DFT results

When an added O atom (bonded to 5 Ti at 2.10 to 2.24 Å; in the electrode's outer plane) at O on N's site (in the electrode's outer plane) in a stack of monoclinic HfO$_{2}$(010) sandwiched between TiN(001) electrodes with an excess of 3.7 O atoms/nm² is calculated with r2SCAN ΔSCF (remark: atoms' shifts narrowly missed their lab check; one small model of the interface; the shift's zero is unsure by a few tenths of an eV), the O 1s CLS vs. the average BE 3–5.5 Å from the metal in defect-free m-HfO$_{2}$(010) is -0.24 eV.
When an O atom (neighbours Ga at 1.85 Å (which has 4 O), In at 2.06 Å (5 O), In at 2.26 Å (5 O); 3.21 Å from the defect) at an O vacancy (charge 0; the missing O was bonded to 3 In and 1 Zn; nearest metals Zn at 1.7 Å, In at 1.8 Å, In at 2.6 Å, In at 3.1 Å and In at 3.3 Å) in InGaZnO$_{4}$ quenched into the amorphous state at 3 K ps⁻¹ is calculated with HSE06 ΔSCF on r2SCAN geometries (remark: not checked against measurements; a learned potential made the glass), the O 1s core-level binding energy shift relative to the O average in the defect-free film is -0.23 eV.
We ran HSE06 ΔSCF on r2SCAN geometries on an O atom (neighbours Ga at 1.84 Å (which has 3 O), Ga at 1.85 Å (4 O), In at 2.32 Å (5 O); 2.38 Å from the defect) at an O vacancy holding one H (charge -1; as H on metal; the missing O was bonded to 1 In, 1 Ga and 2 Zn; nearest metals In at 1.8 Å, Zn at 2.0 Å, Zn at 2.3 Å, Ga at 2.7 Å and Ga at 3.5 Å) in amorphous phase of In-Ga-Zn-O with 2:1:1 cation stoichiometry (remark: not checked against measurements; a learned potential made the glass; it may ionize in a larger cell; metals trap two of the electrons, and in HSE06 such forms are almost never as stable as charge +1; without the cell's charged background, about 0.2 eV higher per unit of positive charge) and found that its O 1s core-level binding energy shift relative to the O average in the defect-free film is -0.16 eV.
When an O atom (of a hydroxyl; neighbours In at 2.20 Å (which has 6 O), In at 2.27 Å (6 O), In at 2.37 Å (5 O); H at 0.977 Å; 0.98 Å from the defect) at interstitial H (charge +1; as a hydroxyl; nearest metals In at 2.5 Å, In at 2.7 Å, In at 2.7 Å, In at 2.9 Å and In at 3.2 Å) in amorphous oxide of In and Ga in the atomic ratio 3:1 is calculated with LAK ΔSCF on r2SCAN geometries (remark: a learned potential made the glass; without the cell's charged background, about 0.2 eV higher per unit of positive charge), the O 1s core-level binding energy shift relative to the O average in the defect-free film is 1.88 eV.
When an O atom (in a molecule with no bond to the surface; bonded to P) of intact adsorbed BuPO3H2 on amorphous SiO$_{2}$ bearing 4.1 silicon-bound CH$_{3}$ groups per square nanometer (adsorbed at an areal density of 0.69/nm²) is calculated with HSE06 ΔSCF on r2SCAN+rVV10 geometries (remark: not checked against measurements; one small patch, and a learned potential made the glass), the core-level O 1s binding-energy shift (relative to O bonded to P in gaseous BuPO3H2) is -1.34 eV.
When an O atom (bonded to 2 Si at 1.63 to 1.69 Å with an angle of 117°; 3.3 Å from the defect's centre; 0.5 Å into the Si from the interface) at a Si dangling bond (backed by three Si, a model of the Pb1 centre) (charge 0; spin moment 1 μB; 1.0 Å into the Si from the interface) in a stack of 1.5% biaxially compressed SiO$_{2}$/Si(001) is calculated with HSE06 ΔSCF (remark: atoms' shifts narrowly missed their lab check; one small model of the interface; the mean of any spin-split line; includes this model's interface dipole), the core-level shift (CLS) of O 1s from its mean binding energy inside the pristine (defect-free) amorphous SiO$_{2}$ is -1.63 eV.
We ran r2SCAN ΔSCF on an O atom (neighbours Zn at 1.95 Å (which has 4 O), In at 2.06 Å (5 O), In at 2.16 Å (5 O), In at 2.64 Å (6 O)) in amorphous phase of In-Ga-Zn-O with 2:1:2 cation stoichiometry (defect-free, melt-quenched sample 4) (remark: not checked against measurements; a learned potential made the glass) and found that its O 1s core-level binding energy shift relative to the O average in the defect-free film is 0.13 eV.
We ran HSE06 ΔSCF on r2SCAN geometries on an O atom (neighbours Ga at 1.83 Å (which has 5 O), Ga at 1.86 Å (4 O), In at 2.37 Å (3 O); 3.74 Å from the defect) at an O vacancy holding one H (charge -1; as H on metal; the missing O was bonded to 1 In and 3 Ga; nearest metals In at 2.0 Å, Ga at 2.1 Å, Ga at 2.2 Å, Ga at 2.4 Å and Ga at 3.2 Å) in amorphous In-Ga oxide (In:Ga = 1:2) (remark: not checked against measurements; a learned potential made the glass; metals trap two of the electrons, and in HSE06 such forms are almost never as stable as charge +1; without the cell's charged background, about 0.2 eV higher per unit of positive charge) and found that its O 1s core-level binding energy shift relative to the O average in the defect-free film is -0.37 eV.
When an O atom (bonded to 1 Si at 1.69 Å, 1 Zr at 2.17 Å and 1 Hf at 2.24 Å; 3.7 Å from the defect's centre; 1.2 Å into the orthorhombic Hf0.5Zr0.5O2 from the interface) at an O vacancy (charge +2; 2.1 Å into the amorphous SiO2 from the interface) in a stack of orthorhombic Hf$_{0.5}$Zr$_{0.5}$O$_{2}$(100) slab supported on non-crystalline SiO$_{2}$ is calculated with HSE06 ΔSCF (remark: atoms' shifts narrowly missed their lab check; one small model of the interface; the alloy is an ordered stand-in; includes a wider rearrangement of the stack), the XPS binding-energy shift of O 1s from the same atom's defect-free value is 0.93 eV.
When an O atom (in HMoO3; bonded to Mo, and to Hf of the surface; one of 2 alike) of the adsorbed product of the step O-MoO2Cl* + H2O → O-MoO2(OH)* + HCl (earlier: MoO2Cl2 binds at O-H and loses Cl as HCl) on hydroxylated monoclinic HfO2(-111), with 2.3 terminal OH and 2.3 bridging OH per nm² (coverage 0.76 per nm²) is calculated with r2SCAN ΔSCF on r2SCAN+rVV10 geometries (remark: not checked against measurements; the product may have lower forms), the O 1s BE shift (reference: O attached to Mo in MoO$_{2}$Cl$_{2}$ vapor) is -2.51 eV, the initial-state contribution to the oxygen 1s chemical shift from oxygen bonded to molybdenum in MoO$_{2}$Cl$_{2}$ vapour is -1.16 eV and the electronic relaxation part of the oxygen 1s XPS shift, referenced to O attached to Mo in MoO$_{2}$Cl$_{2}$ vapour is -1.35 eV.
We ran LAK ΔSCF on r2SCAN geometries on an O atom (neighbours Zn at 1.92 Å (which has 5 O), Zn at 2.04 Å (4 O), In at 2.17 Å (5 O), In at 2.18 Å (6 O); 2.52 Å from the defect) at interstitial H (charge -1; as H on metal; nearest metals In at 1.9 Å, In at 2.1 Å, Ga at 2.2 Å, Zn at 3.0 Å and Zn at 3.1 Å) in amorphous phase of In-Ga-Zn-O with 5:1:3 cation stoichiometry (remark: not checked against measurements; a learned potential made the glass; usually not the lowest form at this charge; without the cell's charged background, about 0.2 eV higher per unit of positive charge) and found that its O 1s core-level binding energy shift relative to the O average in the defect-free film is -0.11 eV.
We ran r2SCAN ΔSCF on r2SCAN+rVV10 geometries on an O atom (in C2H5O; bonded to C, and to 3 Mo of the surface) of reacted Si(OEt)4 (split into C6H15O3Si (on Mo and O) and C2H5O (on Mo)) on O(2×1)/Mo(110) with threefold-hollow adsorption at θ_O = 0.5 (adsorbed at an areal density of 0.89/nm²) (remark: not checked against measurements; other products may be lower) and found that its core-level O 1s binding-energy shift (relative to O bonded to C and Si in gaseous Si(OEt)4, after adding the adsorbate-free surface's work function) is -0.57 eV, its initial-state part of the O 1s shift (relative to O bonded to C and Si in gaseous Si(OEt)4, after adding the adsorbate-free surface's work function) is 2.80 eV and its final-state (screening) part of the O 1s shift (relative to O bonded to C and Si in gaseous Si(OEt)4, after adding the adsorbate-free surface's work function) is -3.37 eV.
When Au on In's site in bixbyite In2O3 (Ia-3) (charge 0, on the In site with 6 O at 2.13 to 2.23 Å, atom: O with 3 In at 2.05 to 2.11 Å and 1 Au at 2.63 Å, 2.6 Å from the defect) is calculated with HSE06 ΔSCF on r2SCAN geometries (remark: such values missed their lab check), the O 1s core-level binding energy shift from the defect-free crystal is -0.70 eV.
When C replacing O (C$_{\mathrm{O}}$) in β-gallium sesquioxide (charge -2, on the O site with 4 Ga at 1.87 to 2.07 Å, atom: O with 4 Ga at 1.81 to 2.32 Å, 2.8 Å from the defect) is calculated with r2SCAN ΔSCF (remark: such values missed their lab check), the O 1s XPS chemical shift vs. the equivalent site in the defect-free crystal is -1.44 eV, the O 1s XPS chemical shift vs. the mean of all oxygen sites in the defect-free crystal is -1.34 eV, the initial-state term of ΔE$_{B}$(O 1s) (defective minus perfect crystal, same site) is -1.42 eV and the final-state contribution to the O 1s core-level shift relative to the same site in the perfect crystal is -0.02 eV.
We ran HSE06 ΔSCF on r2SCAN geometries on an O atom (neighbours Zn at 1.97 Å (which has 4 O), In at 2.09 Å (5 O), In at 2.20 Å (6 O), In at 2.20 Å (6 O)) in amorphous phase of In-Ga-Zn-O with 10:1:1 cation stoichiometry (defect-free, melt-quenched sample 2) (remark: not checked against measurements; a learned potential made the glass) and found that its O 1s core-level binding energy shift relative to the O average in the defect-free film is 0.65 eV.
We ran HSE06 ΔSCF on r2SCAN+rVV10 geometries on an O atom (in C2H4O2; bonded to H and C) of reacted acetic acid (inserted into a surface Si-Si bond) on F-covered Si(100)-p(2×1) with all dimers doubly occupied (one F per dimer Si) (adsorbed at an areal density of 0.85/nm²) (remark: not checked against measurements; other products may be lower) and found that its O 1s binding energy shift relative to O bonded to H and C in gas-phase AcOH is -0.96 eV.